Calculated properties

DFT-PBEsol predicts that Li12As2BiP (Imm2) (-3.6% uniaxial strain along [010], other dimensions held) (remark: doubtful) has a hole conductivity effective mass (directional harmonic mean) of 0.418 m_e. DFT-r2SCAN predicts that HfZr2Pt4Bi4 (I-42m) has a hole conductivity effective mass (directional harmonic mean) of 0.426 m_e. DFT-PBEsol predicts that Pb3Ge5Se2Te6 (Cm) (+0.5% uniaxial strain along [100]) (remark: doubtful: the gap is so narrow that the bands may be inverted) has a hole conductivity effective mass (directional harmonic mean) of 0.114 m_e. PBEsol+D3 gives AsPZn (I212121) a hole conductivity effective mass (directional harmonic mean) of 0.209 m_e. TASK gives As3In5S3 (Pmm2) a hole conductivity effective mass (directional harmonic mean) of 0.254 m_e. DFT (LDA) predicts that GeMoN4Na2 (I-4) has a hole conductivity effective mass (directional harmonic mean) of 1.869 m_e. r2SCAN+D3(BJ) predicts that C20H8S2 (P21/c) (remark: doubtful) has a hole conductivity effective mass (directional harmonic mean) of 2.788 m_e. MS-B86bl predicts that Al2Ga2P3Sb (R3m) has a hole conductivity effective mass (directional harmonic mean) of 0.271 m_e. DFT-r2SCAN gives Cl6PbSr (R-3) (remark: doubtful) a hole conductivity effective mass (directional harmonic mean) of 6.744 m_e. LAK predicts that Sr4TiGeO8 (Cmmm) (remark: doubtful) has a hole conductivity effective mass (directional harmonic mean) of 1.488 m_e. DFT (LDA) predicts that S7Si2Y2 (C2/m) has a hole conductivity effective mass (directional harmonic mean) of 0.661 m_e. DFT-PBEsol gives NbVO5 (Cc) a hole conductivity effective mass (directional harmonic mean) of 2.684 m_e. DFT-r2SCAN gives Ca3OTe2 (P-3m1) a hole conductivity effective mass (directional harmonic mean) of 0.378 m_e. rVV10 predicts that C5H13Cl3N2Cd (P21) (with the lattice vectors of C5H13Cl3N2Zn) (remark: doubtful) has a hole conductivity effective mass (directional harmonic mean) of 2.708 m_e. GLLB-SC predicts that CdHgZn2S4 (I-42m) has a hole conductivity effective mass (directional harmonic mean) of 0.349 m_e. DFT (LDA) predicts that MoN4Na2Si (I-4) (with the lattice vectors of Na2GeMoN4) has a hole conductivity effective mass (directional harmonic mean) of 1.759 m_e. r2SCAN+D3(BJ) predicts that AlGaS3 (R3m) has a hole conductivity effective mass (directional harmonic mean) of 0.579 m_e. DFT-PBEsol predicts that GeSi13 (Cm) (P = 1 GPa) has a hole conductivity effective mass (directional harmonic mean) of 0.212 m_e. DFT-PBEsol gives AgBa4O6Y (Cmcm) (P = 20 GPa) a hole conductivity effective mass (directional harmonic mean) of 0.570 m_e. DFT (LDA) gives Br2PdS6 (P-1) (under uniaxial strain of +0.5% in the [001] direction) a hole conductivity effective mass (directional harmonic mean) of 1.306 m_e. r2SCAN+D3(BJ) gives C3H6N8O6 (P-1) (P = 1 GPa) (remark: doubtful: two programs disagree under rVV10) a hole conductivity effective mass (directional harmonic mean) of 4.788 m_e. DFT (LDA) predicts that In4S4Sn (Pa-3) (with the lattice vectors of In4SnSe4) has a hole conductivity effective mass (directional harmonic mean) of 0.416 m_e. rev-vdW-DF2 gives Br6GeMn2 (P-31m) (remark: doubtful) a hole conductivity effective mass (directional harmonic mean) of 1.070 m_e. rVV10 gives C10H4P2S2 (P21/c) a hole conductivity effective mass (directional harmonic mean) of 1.363 m_e.